Simulation summary

| formula | symmetry | case | theory | remark | result |
|---|---|---|---|---|---|
| InGaZnO4 | P2/m | Si on Ga's site, with its cations ordered, in its lowest form at each charge | hybrid DFT (HSE06) | not checked against measurements | variation in defect formation energy with Fermi level at the top of the valence band, charge state +1, isotropic volume change of -1.5% -15 meV; variation in defect formation energy with Fermi level at the top of the valence band, charge state +1, isotropic volume change of +1.5% 8 meV; change in defect formation energy at -2% biaxial strain in the (001) plane for charge state +1, with the Fermi level at the VBM -358 meV; change in defect formation energy at +2% biaxial strain in the (001) plane for charge state +1, with the Fermi level at the VBM 300 meV; change in defect formation energy at -1% strain under uniaxial stress along [100], charge state +1, Fermi level at the VBM -34 meV; change in defect formation energy at +1% strain under uniaxial stress along [100], charge state +1, Fermi level at the VBM 32 meV |
| clean Cu(111) | - | MoCl5 adsorbed on a full inhibitor layer of acetylacetone (enol) (bound by Hacac → C5H7O2* + ½ H2; 2.7 per nm²), 1.48 nm² supercell | r2SCAN+rVV10 | not checked against measurements; the inhibitors move aside, over an unknown barrier | molecular ΔE_ads (negative for binding) -4.28 eV |
| Hf0.5Zr0.5O2:Gd,Ce (antipolar Pbca, Gd = 12.5% of cations, Ce = 6.25% of cations, compensating V_O = 3.12% of O sites) | - | unstressed, disorder represented by a single Hf13Zr13Gd4Ce2O62 quasirandom cell | HSE06 on r2SCAN+rVV10 geometries | not checked against measurements; the polar phase is strongly distorted; a more distorted form of the stress-free polar phase is lower; the antipolar phase is strongly distorted; 4f levels left out | highest occupied energy level vs. that of the polar Pca2_1 polymorph, aligned on the anions -0.03 eV; conduction band edge relative to that of the polar Pca21 phase, with levels aligned at the anions -0.40 eV |
| gas-phase reaction ZrCl3(OiPr) → ZrCl3(OH) + propene | - | - | CCSD(T)//PBE0-D3(BJ) | not checked against measurements | H_TS − H_reactants at 298 K, single step 230.0 kJ mol⁻¹ |
| CoCp(CO)2 adsorbed on amorphous SiO2 with 4.1 OH per nm² | - | non-dissociative adsorption, θ = 0.69 nm⁻² | RPBE-D3//r2SCAN+rVV10 | the same calculation in r2SCAN+rVV10 missed its lab check; one small patch, and a learned potential made the glass; the surface is metastable, as it has a lower form | adsorption energy, defined as E(adsorbate/surface) − E(surface) − E(free adsorbate) -0.88 eV |
| zinc-blende SZn | - | sulfur divacancy (V_{S}–V_{S}), ground-state structure at each charge state q | DD-r2SCAN | not checked against measurements | lowest eigenvalue of the elastic dipole tensor in charge state -2, with the Fermi level at the VBM (positive for lattice expansion) -26.2 eV; middle of the three eigenvalues of the elastic dipole P, charge state q = -2, Fermi level pinned at the VBM, P > 0 for expansion -22.2 eV; P_1 in the -2 charge state for E_F = E_v (elastic dipole principal values ordered P_1 ≥ P_2 ≥ P_3, positive for dilatation of the crystal) -16.3 eV |
| Σ9 (114)[1-10] symmetric tilt bicrystal of bcc W with interstitial O at the grain boundary | - | 1 O atom per 0.21 nm² of GB, loaded normal to the GB at 0 K, lateral dimensions fixed, 34-site bicrystal, minimum width 4.5 Å, GB spacing 13 Å, strain relative to the clean bicrystal length, tension positive | DFT (r2SCAN) | - | normal stress σ at a strain of 0% -7.1 GPa; normal stress σ at a strain of 3% 6.6 GPa; normal stress σ at a strain of 6% 17.6 GPa; normal stress σ at a strain of 9% 22.1 GPa; normal stress σ at a strain of 12% 25.5 GPa; normal stress σ at a strain of 13.5% 26.9 GPa |
| gaseous SnH3(SH) | - | name: trihydrido(sulfanyl)tin | ωB97M-V//ωB97X-D3(BJ) | - | S 3p character of the orbital vacated on vertical ionization 90 %; H 1s character of the orbital vacated on vertical ionization 8 %; RMS radius of the orbital vacated by vertical ionization 1.6 Å |
| zirconium substituting for tungsten next to one hydrogen adatom in free-standing monolayer 2H-WSe2 | - | - | r2SCAN+rVV10 | - | equilibrium charge state at midgap -1 e |
| aqueous cleavage of the Si-C bond of Si(OH)3-CH2SiH3 (a cluster model of SiC or SiCO) by water (helped by ethylenediamine) | - | microsolvated by 3 extra waters, 1 mol/L etchant, associative route, not the most favorable path found | PBE0-D3(BJ)/SMD//B3LYP-D4 | this method missed its lab check | activation free energy at 25 °C (largest rise from the reactants or any earlier minimum) 130.3 kJ mol⁻¹ |
| the reaction MoOCl3* → MoCl3* + O* on Mo(110) | - | - | r2SCAN+rVV10//rev-vdW-DF2 | this method puts whole depositions too far uphill | reaction energy at infinite separation of the adsorbed species 0.18 eV |
| the gas-phase dissociative ionization e⁻ + InCl3(AsH3) → InCl3⁺ + AsH3 + 2 e⁻ | - | - | r2SCAN-D4//ωB97X-D3(BJ) | not checked against measurements | thermochemical onset at 0 K 11.36 eV |
| amorphous AlN | - | reaction Al-N + NH3 → Al-NH2 + H-N of one molecule with one Al-N bond, lowest found in a search over such bonds | PBE0-D3(BJ) on r2SCAN+rVV10 geometries | the same calculation in r2SCAN+rVV10 missed its lab check on reaction energies; a learned potential made the glass; the search is unsure in glasses with a metal; the attacked bond doesn't fully break; includes a lasting rearrangement of the glass | ΔE_r with respect to the isolated gas molecule and the empty glass host (exothermic if < 0) -1.07 eV |
| baddeleyite-type HfO2 | - | hafnium vacancy (V_{Hf}), N↑ − N↓ equivalent to 0 μB at q = -2 and 1 μB at q = -3, higher-lying local minimum at q = -2 | HISS | one charge is never the lowest (negative U); this method missed its lab check | trap level E_t − E_v (2−/3−) 2.23 eV; trap depth E_c − E_t (2−/3−) 4.34 eV |
| (0001) surface of β-Si3N4 bearing 6.0 Si-H bonds and 6.0 NH groups per square nanometer | - | reaction Si-H* + HfCl4 → Si-Cl* + HfHCl3, 1.50 nm² supercell | ωB97M-V//r2SCAN+rVV10 | not checked against measurements | final-state energy with products adsorbed, relative to reactants at infinite separation 0.09 eV; reaction energy to the fully separated products, referenced to the separated reactants 0.92 eV; desorption energy E_des of the gas-phase product 0.83 eV |
| beta-CSi | - | substitutional bismuth on the carbon site (Bi_{C}), defects of charge +1, ignoring scattering from mobile carriers | r2SCAN + T-matrix and Boltzmann transport | this method missed its lab check on dopants that give free carriers; the defect's scattering is probably a little low | defect density threshold for 10% suppression of κ_ph at T = 300 K 1.9e+18 cm⁻³; defect density threshold for 50% suppression of κ_ph at T = 300 K 3.2e+19 cm⁻³ |